| compound | symmetry | case | method | remark | result |
|---|---|---|---|---|---|
| calcium and tin co-doped GaN, hexagonal BN-like polymorph with planarity enforced, 16.7% and 16.7% of cation sites respectively | - | zero stress, one Ga32Ca8Sn8N48 special quasirandom structure (SQS) | r2SCAN+rVV10 | - | ECN of N 3.7; average bond length of N 2.029 Å |
| Si0.5Ge0.5(100)-(2×1), with one H on each dimer atom | - | N atom (in C9H17N2Zr; bonded to 2 C and Zr; one of 2 alike) of the adsorbed product of the step Si-H* + ZrCp(NMe2)3 → Si-Zr(C5H5)(NMe2)2* + HNMe2, coverage 0.82 per nm² | r2SCAN+rVV10 | one random arrangement of the alloy; the product may have lower forms | d(N–C) 1.45 Å; d(N–Zr) 2.04 Å; z − z(top heavy atom of the adsorbate-free surface) 3.3 Å |
| w-aluminum nitride | - | As at the N position, N↑ − N↓ equivalent to 1 μB at q = +1 and 0 μB at q = 0 | DD-r2SCAN | - | (0/+) CTL above the VBM 1.70 eV; (0/+) CTL below the CBM 4.95 eV |
| gas-phase dissociative electron attachment e⁻ + Cu(acac)(NMe3) → Cu(NMe3) + acac⁻ | - | acac: acetylacetonato | PBE0-D3(BJ)//ωB97X-D3(BJ) | not checked against measurements | thermochemical threshold Eth(0 K) 1.26 eV |
| diffusion of the interstitial O in bulk C54 TiSi2 | - | - | RPBE+D4 | the same calculation in r2SCAN missed its lab check | migration energy (Em) 0.35 eV |
| ClF3 adsorbed on Si(111), with one CH3 on each top Si atom | - | coverage 0.87 per nm², reacted: split into FCl (unbound), CH3F (with CH3 from the surface, unbound) and F (on Si), 2 Cl-F bonds opened | RPBE-D3//r2SCAN+rVV10 | not checked against measurements | adsorption energy of the reacted state relative to the gas-phase molecule (negative if exothermic) -4.34 eV |
| an extra Sn atom in amorphous silicon oxycarbide with 9% C and no H | - | mean over cells' lowest sites | HSE06 on r2SCAN geometries | not checked against measurements; the glass is a bond-switching model | (0/2+) CTL above the VBM 2.65 eV |
| bixbyite yttrium oxide | - | Fe at the Y position, charge +1, spin 2, on the Y site with 6 O at a mean 2.28 Å, about Ci symmetry, nucleus: Fe with 6 O at 1.94 to 2.26 Å, part of the defect and with the most spin | hybrid DFT (HSE06) | transition-metal guests' couplings missed their lab check; the orbital term is left out, and may be large | smallest-magnitude eigenvalue of the iron-57 hyperfine A-tensor -7.31 MHz; ⁵⁷Fe hyperfine principal value of intermediate magnitude -15.4 MHz; largest-magnitude principal value of the ⁵⁷Fe hyperfine tensor -15.5 MHz; core-polarization contribution to the ⁵⁷Fe isotropic hyperfine coupling constant -32.7 MHz |
| low-density amorphous InGaZnO4 (5.53 g/cm³) | - | O atom (bonded to 1 In and 2 Ga; to 1 In, 2 Ga and 1 Zn without the defect; 2.52 Å from the defect) at interstitial H (charge +1; as a hydroxyl; nearest metals In at 2.7 Å, In at 2.8 Å, In at 3.0 Å, Ga at 3.2 Å and Ga at 3.3 Å) | HSE06 on r2SCAN geometries | such values missed their lab check; a learned potential made the glass; includes a lasting rearrangement of the glass | C_Q(¹⁷O) 6.32 MHz |
| adsorbed Pd4 cluster on an α-cristobalite SiO2(101) slab with areal densities of 2.4 nm⁻² for OSi(CH3)3 and 2.4 nm⁻² for OH | - | lowest-energy structure found, unreacted with the surface | rev-vdW-DF2 | the same calculation in r2SCAN+rVV10 missed its lab check; may include a change of the surface itself; an atom lies within the surface | energy per metal atom referenced to the bulk phase of the metal 1.91 eV; energy released per atom on forming the adsorbed cluster from free gas-phase atoms (positive if exothermic) 2.11 eV |
| amorphous oxide with a metal composition of In:Ga:Zn = 3:1:2 | - | In atom (neighbours O at 2.11, 2.13, 2.16, 2.22, 2.33 and 2.39 Å; nearest metal Ga at 2.90 Å; 3.64 Å from the defect) at an O vacancy (charge +2; the missing O was bonded to 1 In, 2 Ga and 1 Zn; nearest metals Zn at 2.2 Å, Ga at 2.3 Å, Ga at 2.4 Å, In at 2.5 Å and Zn at 3.4 Å) | HSE06 on r2SCAN geometries | such values missed their lab check, which had only other elements; a learned potential made the glass; the sign means little, as η is near 1 | C_Q (e²qQ/h) of ¹¹⁵In -200 MHz; EFG asymmetry parameter η 0.94 |
| extra H atom placed interstitially in amorphous In-Ga-Sn-Zn oxide with In:Ga:Sn:Zn = 2:1:1:2 | - | S6 (145-atom structural model) | HSE06 + transition-state theory with r2SCAN prefactors | a learned potential made the glass; the activation energy is too high, to judge by measurements on In-Ga-Zn oxides | diffusion activation energy of the defect (charge state +1, 100–400 °C) 1.65 eV; log10 of the diffusion prefactor in cm²/s (charge +1, 100 to 400 °C) 0.1 |
| hydrolytic Si–N scission by the acid H3O⁺(aq) in a Si(NH2)3-NH2 cluster representing silicon nitride | - | 1 extra explicit H2O, 1 M etchant, associative mechanism | ωB97M-V/SMD//B3LYP-D4 | this method missed its lab check; with so few waters the separated reactants lie too high, so the etchant seems too reactive | product-complex free energy at 25 °C, referenced to the free reactants -161.2 kJ/mol |
| Hf2Si | I4/mcm | antisite disorder, long-range order parameter 0.74, where 1 is ordered and 0 random | r2SCAN on PBEsol geometries | - | rough proportion of the projected density of states (PDOS) at the Fermi energy due to hafnium 96 %; rough proportion of the projected density of states (PDOS) at the Fermi energy due to silicon 4 % |
| hydroxylated monoclinic ZrO2(-111), with 4.5 bridging OH per nm² | - | reaction O-H* + Sn(NMe2)4 → O-Sn(NMe2)3* + HNMe2 (first ligand exchange), A_cell = 1.33 nm² | r2SCAN+rVV10 | charges from the smooth valence density | Bader charge QB (reacting H, TS) 0.57 e; Bader charge QB (reacting Sn, TS) 2.14 e; Bader charge QB (reacting N, TS) -1.23 e |
| nitrided Si(001)/SiO2 stack | - | N atom (bonded to 3 Si at 1.73 to 1.83 Å; 3.2 Å from the defect's centre; 0.3 Å into the amorphous SiO2 from the interface) at a Si dangling bond (backed by three Si) with N in place of the Si (charge 0; 1.8 Å into the Si from the interface) in a stack | PBEsol ΔSCF on HSE06 geometries | atoms' shifts narrowly missed their lab check; one small model of the interface | defect-induced shift in the N 1s binding energy of the same atom 0.09 eV; initial-state contribution to the N 1s core-level shift relative to the same atom without the defect 0.15 eV; final-state component of the N 1s CLS vs. the same atom in the defect-free cell -0.06 eV |
| amorphous oxide with a metal composition of In:Ga:Zn = 1:1:4 | - | O atom (of those within 4 Å) whose 1s level changes most at an O vacancy holding two H (charge 0) | r2SCAN ΔSCF | not checked against measurements; a learned potential made the glass; some sites include a lasting rearrangement of the glass | site-averaged O 1s CLS (6 sites, site BE minus mean O BE in the defect-free film) 0.08 eV; O 1s core-level binding energy shift relative to the O average in the defect-free film (minimum over 6 sites) -0.41 eV; O 1s core-level binding energy shift relative to the O average in the defect-free film (maximum over 6 sites) 0.60 eV; 1σ width of the O 1s core-level shift (CLS) distribution for 6 sites 0.38 eV |
| bare, unpassivated (110) InP | - | Si atom (in Cl5Si2; bonded to 2 Cl and Si, and to P of the surface) of reacted Si2Cl6 (split into Cl5Si2 (on P) and Cl (on In)), areal coverage of 0.68 per square nanometer | r2SCAN ΔSCF on r2SCAN+rVV10 geometries | not checked against measurements; other products may be lower | BE(Si 2p3/2) − BE(Si 2p3/2, Si bonded to 3 Cl and Si in Si2Cl6 gas) -2.11 eV; initial-state Si 2p3/2 CLS vs. Si with 3 Cl and one Si as nearest neighbors in Si2Cl6 vapor -0.26 eV; relaxation contribution to the Si 2p3/2 chemical shift, referenced to silicon bonded to 3 Cl and one Si in the free Si2Cl6 molecule -1.85 eV |
| rutile SnO2(110), hydroxylated with 4.7 terminal OH/nm² and 4.7 bridging OH/nm² | - | reaction O-Ga(NMe2)2* + H2O → O-Ga(NMe2)(OH)* + HNMe2 (co-reactant's ligand exchange; following O-H* + Ga(NMe2)3 → O-Ga(NMe2)2* + HNMe2; the grafted Ga is bonded to one O and one OH of the surface), in-plane supercell area 1.29 nm² | rev-vdW-DF2//r2SCAN+rVV10 | not checked against measurements; other bonds change too; sensitive to the slab's thickness; the reference surface relaxed to a lower form; the starting surface has a lower form; the surface rearranged as it relaxed | E_rxn (separated products vs. separated reactants) 1.10 eV; reaction energy from separated reactants to separated products, best site found -0.11 eV; energy of reaction from isolated reactants to adsorbed products, before any product desorbs -0.72 eV |
| Al4Sb3As | P-43m | interstitial Si, an ordered alloy | DD-RSH-CAM | a lower state may be missing; a further charge may be stable; this method missed its lab check | maximum stable charge state, q_max 2 e |
| reaction CN* → C* + N* on Sc/Si-terminated ScSi(010) (axes c < a < b) | - | - | rev-vdW-DF2 | - | stretched C-N bond length in the TS geometry (bond breaking) 2.06 Å; magnitude of the TS imaginary frequency with the slab atoms held fixed 350 cm^-1; transition-state net Bader charge of the adsorbate -2.97 e; ZPE correction to the forward barrier -0.06 eV |
| amorphous ternary oxide containing indium and gallium in a mole ratio of 1 to 1 | - | O atom (bonded to 1 In and 2 Ga; 2.60 Å from the defect) at an O vacancy with one H 4.3 Å away (charge -1; as H on metal; the missing O was bonded to 1 In and 2 Ga; the metals nearest to the vacant site are Ga at 1.6 Å, Ga at 1.7 Å, In at 1.8 Å, Ga at 2.7 Å and Ga at 4.2 Å) | DFT (r2SCAN) | such values missed their lab check; a learned potential made the glass; metals trap two of the electrons, and in HSE06 such forms are almost never as stable as charge +1 | C_Q(¹⁷O) 4.54 MHz; EFG asymmetry parameter η 0.37 |
| Ta-for-W substitution in amorphous W36Si14N50 | - | mean across local environments, one per site | DFT (r2SCAN) | a learned potential made the glass | Bader charge on the Ta atom 1.79 e; atomic volume of Ta from Bader analysis 12.9 Å3; magnetic moment of Ta 0 Bohr magnetons; shortest interatomic distance from Ta 2.05 Å |
| an O vacancy near the interface of amorphous HfO2 on amorphous Al2O3 | - | 3.0 Å into the amorphous HfO2 from interface 1, at a site bonded to 3 Hf | TASK | one site in one model; not converged with the cell's size; a lower structure may be missing; the same calculation in HSE06 missed its lab check | spacing of the (q/q−1) and (q+1/q) charge transition levels, U_eff = ε(q/q−1) − ε(q+1/q), at q = +1 -0.25 eV |